Simulation summary

| crystal | space group | case | method | median mean free path of heat carriers [nm] | median phonon group velocity (heat-carrying modes) [km s⁻¹] | median τ of heat-carrying phonons [ps] |
|---|---|---|---|---|---|---|
| CrTeS | P3m1 | at 600 K | r²SCAN+rVV10 | 15 | 1.9 | 6.3 |
| Sr$_2$CaP$_2$ | Cmc2$_1$ | evaluated at temperature T = 600 K | r²SCAN+rVV10 | 19 | 2.5 | 6.2 |
| Ta$_2$S | Pbcm | evaluated at temperature T = 600 K | DFT (r2SCAN) | 25 | 2.1 | 12 |
| silver indium tungstate | C2/c | evaluated at temperature T = 600 K | DFT (r2SCAN) | 10 | 2.3 | 4.0 |
| barium gallate | Cc | evaluated at temperature T = 300 K | DFT (r2SCAN) | 30 | 2.2 | 13 |
| Pt(SO4)2 | C2/m | at 600 K | r²SCAN+rVV10 | 7.6 | 2.6 | 2.8 |
| RbFe$_2$Se$_3$ | Cmcm | evaluated at temperature T = 300 K | r²SCAN+rVV10 | 6.6 | 1.4 | 4.4 |
| kyawthuite (bismuth antimonate) | - | evaluated at temperature T = 300 K | DFT (r2SCAN) | 40 | 2.4 | 16 |